Simulation summary

Formula	Space group	Case	Theory	Remark	Result
orthorhombic Y<sub>3</sub>BiO<sub>6</sub>	No. 36	n-type conduction	r²SCAN with spin–orbit coupling	-	Seebeck coefficient at 900 K (doping 1e+18 per cm³) -658 μV/K; Seebeck coefficient at 900 K (doping 1e+19 per cm³) -460 μV/K; Seebeck coefficient at 900 K (doping 1e+20 per cm³) -266 μV/K; Seebeck coefficient at 900 K (doping 1e+21 per cm³) -98 μV/K
tetragonal C<sub>10</sub>H<sub>6</sub>CaN<sub>4</sub>O<sub>4</sub>	No. 141	holes	r²SCAN with spin–orbit coupling	The holes are so heavy that they may hop rather than move in bands, which the calculation assumes	Seebeck coefficient at 900 K (doping 1e+18 per cm³) 817 μV/K; Seebeck coefficient at 900 K (doping 1e+19 per cm³) 618 μV/K; Seebeck coefficient at 900 K (doping 1e+20 per cm³) 420 μV/K; Seebeck coefficient at 900 K (doping 1e+21 per cm³) 218 μV/K
tetragonal Cu<sub>2</sub>MgSiS<sub>4</sub>	No. 121	n-type conduction	HSE06 with spin–orbit coupling	-	Seebeck coefficient at 900 K (doping 1e+18 per cm³) -540 μV/K; Seebeck coefficient at 900 K (doping 1e+19 per cm³) -349 μV/K; Seebeck coefficient at 900 K (doping 1e+20 per cm³) -206 μV/K; Seebeck coefficient at 900 K (doping 1e+21 per cm³) -133 μV/K
orthorhombic MgHgSe<sub>2</sub>	No. 31	n-type conduction	HSE06 with spin–orbit coupling	-	Seebeck coefficient at 900 K (doping 1e+18 per cm³) -391 μV/K; Seebeck coefficient at 900 K (doping 1e+19 per cm³) -204 μV/K; Seebeck coefficient at 900 K (doping 1e+20 per cm³) -72 μV/K
BaAuSb	P63/mmc	electrons	r²SCAN with spin–orbit coupling	The undoped crystal's own electrons and holes change the coefficient by 10 μV/K or more up to 10¹⁹ per cm³ at 300 K, up to 10²⁰ at 600 K and up to 10²⁰ at 900 K, and the second set's often at heavier doping and lower temperature too. Those values, of which some even have their sign reversed, hang on the overlap, and on giving electrons and holes the same relaxation time. r2SCAN can close a real gap	Seebeck coefficient at 900 K (doping 1e+18 per cm³) -21 μV/K; Seebeck coefficient at 900 K (doping 1e+19 per cm³) -25 μV/K; Seebeck coefficient at 900 K (doping 1e+20 per cm³) -60 μV/K; Seebeck coefficient at 900 K (doping 1e+21 per cm³) -89 μV/K
2H delafossite silver aluminate	-	holes	HSE06 with spin–orbit coupling	-	Seebeck coefficient at 900 K (doping 1e+18 per cm³) 883 μV/K; Seebeck coefficient at 900 K (doping 1e+19 per cm³) 685 μV/K; Seebeck coefficient at 900 K (doping 1e+20 per cm³) 486 μV/K; Seebeck coefficient at 900 K (doping 1e+21 per cm³) 286 μV/K
monoclinic Mg<sub>2</sub>HfO<sub>4</sub>	No. 12	n-type conduction	HSE06 with spin–orbit coupling	-	Seebeck coefficient at 900 K (doping 1e+18 per cm³) -565 μV/K; Seebeck coefficient at 900 K (doping 1e+19 per cm³) -368 μV/K; Seebeck coefficient at 900 K (doping 1e+20 per cm³) -183 μV/K; Seebeck coefficient at 900 K (doping 1e+21 per cm³) -64 μV/K
C12H10Cl2HgN2O4	P-1	electrons	r²SCAN with spin–orbit coupling	The electrons are so heavy that they may hop rather than move in bands, which the calculation assumes	Seebeck coefficient at 900 K (doping 1e+18 per cm³) -765 μV/K; Seebeck coefficient at 900 K (doping 1e+19 per cm³) -566 μV/K; Seebeck coefficient at 900 K (doping 1e+20 per cm³) -368 μV/K; Seebeck coefficient at 900 K (doping 1e+21 per cm³) -173 μV/K